Computed values

DFT-LDA run on RhBi in No. 194, in the PtBi lattice finished: density of states within about 0.2 eV of the Fermi energy = 0.772 states/eV per atom, Fermi-surface average of vF = 5.829 10⁵ m/s
LDA (VWN) run on D023 HfAl₃, +3% biaxial (110) strain at constant perpendicular cell length finished: density of states within about 0.2 eV of the Fermi energy = 0.286 states/eV per atom
GGA-PBEsol run on Ti₂InC in No. 194, (112̄0) plane strained biaxially by +1.5% finished: density of states within about 0.2 eV of the Fermi energy = 0.315 states/eV per atom, strain energy = 6.050 meV per atom, average in-plane stress (tensile positive) = 4.425 GPa
PW91 run on HfBiCl, sheet, +2% biaxial strain in its plane finished: density of states within about 0.2 eV of the Fermi energy = 0.602 states/eV per atom, mean in-plane 2D stress (positive = tensile) = 1.820 N/m
AM05 run on orthorhombic WP, +2.25% biaxial (001) strain at constant perpendicular cell length finished: density of states within about 0.2 eV of the Fermi energy = 0.459 states/eV per atom
GGA-PBEsol run on Fe in Fm-3m (remark: doubtful) finished: density of states within about 0.2 eV of the Fermi energy = 1.605 states/eV per atom, Fermi-surface average of vF = 3.778 10⁵ m/s, Hill shear modulus = 195.5 GPa, Young's modulus (Voigt–Reuss–Hill average) = 487.5 GPa, single-crystal elastic constant C11 = 478.3 GPa, single-crystal elastic constant C12 = 242.0 GPa; vs experiment: Fe (Im-3m): shear modulus = 80.26 GPa (298 K), Young's modulus = 211.4 GPa (293 K, soft)
DFT-LDA run on Sn₃Si in No. 160 (remark: doubtful) finished: density of states within about 0.2 eV of the Fermi energy = 0.098 states/eV per atom
PBE+D3 run on CuHgCl₄ in No. 115 (remark: doubtful: the run may have ended in a false, metastable or unconverged electronic or spin state) finished: density of states within about 0.2 eV of the Fermi energy = 0.766 states/eV per atom, maximum spin magnetic moment on a single atom = 0.001 Bohr magnetons
revPBE+D3(BJ) run on Ba2PSbTe6 in Fm-3m finished: density of states within about 0.2 eV of the Fermi energy = 0.697 states/eV per atom
GGA-PBEsol run on Au4InP in F-43m (remark: doubtful) finished: density of states within about 0.2 eV of the Fermi energy = 0.384 states/eV per atom
GGA-PBEsol run on Ti2Ru3RhAl2 in P4/mmm, -2% biaxial strain in the (001) plane finished: density of states within about 0.2 eV of the Fermi energy = 0.331 states/eV per atom, average in-plane stress (tensile positive) = -9.136 GPa
r2SCAN meta-GGA run on delta′-NbN in No. 194 finished: density of states within about 0.2 eV of the Fermi energy = 0.282 states/eV per atom, Fermi-surface average of vF = 4.609 10⁵ m/s, energy relative to the WC-type phase = 202.7 meV per atom
GGA-PBEsol run on PdNi₃Ge₂Si₂ in No. 6 (remark: doubtful) finished: density of states within about 0.2 eV of the Fermi energy = 0.302 states/eV per atom
r2SCAN+rVV10 run on Fe₂Pt in No. 155, in the Ru₂Pt lattice finished: density of states within about 0.2 eV of the Fermi energy = 1.009 states/eV per atom, degree of spin polarisation around EF = -70.34 %, maximum spin magnetic moment on a single atom = 3.138 Bohr magnetons
PBE+rVV10L run on TiSSe in P3m1 finished: density of states within about 0.2 eV of the Fermi energy = 0.259 states/eV per atom, Fermi-surface average of vF = 3.675 10⁵ m/s
GGA-PBEsol run on LiCaZn₂ in No. 216 finished: density of states within about 0.2 eV of the Fermi energy = 0.591 states/eV per atom, Fermi-surface average of vF = 4.434 10⁵ m/s
WC run on LaInN2 in P4/mmm finished: density of states within about 0.2 eV of the Fermi energy = 0.349 states/eV per atom, Fermi-surface average of vF = 2.978 10⁵ m/s
GGA-PBE run on Pt₃Ni₃GeSi₂ in No. 119, (001) plane strained biaxially by +1.5% finished: density of states within about 0.2 eV of the Fermi energy = 0.385 states/eV per atom, strain energy = 4.690 meV per atom, average in-plane stress (tensile positive) = 3.007 GPa
GGA-PBEsol run on Cr₄GaInC₂ in No. 187, in the Cr₄GaAlC₂ lattice finished: density of states within about 0.2 eV of the Fermi energy = 0.781 states/eV per atom
optB88-vdW run on Ta₂NbSe₂Te₄ in No. 8, uniaxial strain ∥ [001]: +1.5% finished: density of states within about 0.2 eV of the Fermi energy = 0.427 states/eV per atom, strain energy = 0.524 meV per atom, uniaxial stress (tension positive) = 0.401 GPa
revPBE run on NiH in Fm-3m (remark: doubtful) finished: density of states within about 0.2 eV of the Fermi energy = 0.434 states/eV per atom
r2SCAN meta-GGA run on AuLaH₄ in No. 65, 4.5 GPa finished: density of states within about 0.2 eV of the Fermi energy = 0.079 states/eV per atom
r2SCAN meta-GGA run on LiNbSe₃ in No. 167, 4 GPa finished: density of states within about 0.2 eV of the Fermi energy = 0.129 states/eV per atom
GGA-PBE run on Sr₂TiRuO₆ in No. 87, (001) plane strained biaxially by +1.6% finished: density of states within about 0.2 eV of the Fermi energy = 0.251 states/eV per atom, degree of spin polarisation around EF = -78.85 %, maximum spin magnetic moment on a single atom = 1.372 Bohr magnetons, strain energy = 5.398 meV per atom, average in-plane stress (tensile positive) = 4.641 GPa